DFT results

We ran Tersoff (force field) on wurtzite SiGe in P63mc (-2.25% uniaxial strain along [1-100], other dimensions held) and found that its lowest zone-center optical phonon frequency (negative if imaginary) is 127.0 cm-1. We ran DFT-PBEsol on Ti2SrBaO6 in P4mm (-1.5% isotropic strain within the (001) plane) and found that its lowest zone-center optical phonon frequency (negative if imaginary) is 103.8 cm-1, its average high-frequency dielectric constant is 6.083, its n_avg (long-wavelength limit, mean over directions) is 2.466 and its double refraction (ne − no) is -0.146. In the lab, Ba0.5Sr0.5TiO3 (alloy, Pm-3m) shows an electronic permittivity of 5.37 (298 K, square of refractive index, film deposited at 0% OMR, refractive index squared) and a refractive index of 1.97 (film, at 800 nm). We ran DFT-PBE on B2 OsHf (+1% isotropic strain within the (111) plane) and found that its lowest zone-center optical phonon frequency (negative if imaginary) is 142.5 cm-1. We ran SevenNet-l3i5 (machine-learned potential) on Ba2As2O5 in P21/c and found that its lowest zone-center optical phonon frequency (negative if imaginary) is 39.42 cm-1. When beta-Ti3Au in Pm-3n (-0.8% biaxial strain in the (001) plane) is calculated with EAM (force field), the lowest zone-center optical phonon frequency (negative if imaginary) is 54.83 cm-1. We ran PBE+D3(BJ) on SnSSe in P63mc (-0.75% isotropic strain within the (0001) plane) and found that its lowest zone-center optical phonon frequency (negative if imaginary) is 24.35 cm-1. When AlCuNb2 in Pmmm is calculated with PET-MAD-S 1.6 (machine-learned potential), the lowest zone-center optical phonon frequency (negative if imaginary) is 69.80 cm-1. When Al2RhIr in P4/mmm is calculated with DFT-PBEsol, the lowest zone-center optical phonon frequency (negative if imaginary) is 124.9 cm-1. When 4H-SiC (pressurized to 10 GPa) is calculated with DFT-PBEsol (remark: doubtful: the pseudopotential, basis or grid may have caused an error), the lowest zone-center optical phonon frequency (negative if imaginary) is 184.7 cm-1. We ran DFT-PBE on MoNiP2 in P63/mmc and found that its lowest zone-center optical phonon frequency (negative if imaginary) is 116.5 cm-1. When GaAlBAs3 in P3m1 is calculated with DFT-PBE, the lowest zone-center optical phonon frequency (negative if imaginary) is 60.33 cm-1. When zinc-blende InP in F-43m (-2% biaxial strain in the (001) plane) is calculated with Vashishta (force field), the lowest zone-center optical phonon frequency (negative if imaginary) is 332.1 cm-1. When α-quartz SiO2 (-2% isotropic strain within the (0001) plane) is calculated with DFT-PBE, the lowest zone-center optical phonon frequency (negative if imaginary) is 123.9 cm-1. When ZnCdS2 in P-3m1 is calculated with rev-vdW-DF2, the lowest zone-center optical phonon frequency (negative if imaginary) is -54.13 cm-1. When hcp Ir in P63/mmc (at 20 GPa) is calculated with MEAM (force field), the lowest zone-center optical phonon frequency (negative if imaginary) is 153.4 cm-1. We ran DFT-PBEsol on HgF2 in Fm-3m and found that its lowest zone-center optical phonon frequency (negative if imaginary) is 193.4 cm-1. When SnSi4C5 in R3m is calculated with PET-MAD-S 1.6 (machine-learned potential), the lowest zone-center optical phonon frequency (negative if imaginary) is 102.5 cm-1. When TiMoCo4 in P-6m2 is calculated with EAM (force field), the lowest zone-center optical phonon frequency (negative if imaginary) is 47.06 cm-1. When PbSi3Ge4 in P3m1 is calculated with PET-OMat-S (machine-learned potential), the lowest zone-center optical phonon frequency (negative if imaginary) is 33.47 cm-1. We ran GFN1-xTB (tight binding) on w-BN in P63mc and found that its lowest zone-center optical phonon frequency (negative if imaginary) is 455.8 cm-1. We ran PET-OMat-S (machine-learned potential) on SbAsV2O8 in P1 and found that its lowest zone-center optical phonon frequency (negative if imaginary) is 69.76 cm-1. We ran DFT-PBEsol on BeCdF4 in Cmmm and found that its lowest zone-center optical phonon frequency (negative if imaginary) is -387.2 cm-1 and its average high-frequency dielectric constant is 2.595. We ran revPBE on Li4Cl3Br in Cmmm and found that its lowest zone-center optical phonon frequency (negative if imaginary) is 73.77 cm-1. When ZrCuGa2 in P4/nmm is calculated with PET-MAD-S 1.6 (machine-learned potential), the lowest zone-center optical phonon frequency (negative if imaginary) is 64.32 cm-1. We ran DFT-PBEsol on Al2Ga4P5As in Pmm2 and found that its lowest zone-center optical phonon frequency (negative if imaginary) is 60.95 cm-1, its average high-frequency dielectric constant is 10.13 and its n_avg (long-wavelength limit, mean over directions) is 3.183. We ran DFT-PBEsol on TiSiN2O in Cc and found that its lowest zone-center optical phonon frequency (negative if imaginary) is 141.5 cm-1. When MoW in Cmme (+2% isotropic strain within the (010) plane) is calculated with EAM (force field), the lowest zone-center optical phonon frequency (negative if imaginary) is 92.81 cm-1. We ran vdW-DF on antiferrodistortive TiSrO3 and found that its lowest zone-center optical phonon frequency (negative if imaginary) is -162.7 cm-1. We ran DFT-PBE on layered LiCoO2 in R-3m (+3% biaxial strain in the (0001) plane) and found that its lowest zone-center optical phonon frequency (negative if imaginary) is 193.2 cm-1. We ran DFT-PBEsol on GaAlAsSb in R3m (+2% biaxial strain in the (10-10) plane, other dimensions held) and found that its lowest zone-center optical phonon frequency (negative if imaginary) is 56.41 cm-1. We ran rigid-ion Morse (force field) on orthorhombic TiBaO3 (+1.2% isotropic strain within the (100) plane) (remark: doubtful) and found that its lowest zone-center optical phonon frequency (negative if imaginary) is 188.6 cm-1. We ran CHGNet 0.3.0 (machine-learned potential) on NaSbTe2 in R-3m and found that its lowest zone-center optical phonon frequency (negative if imaginary) is 37.09 cm-1.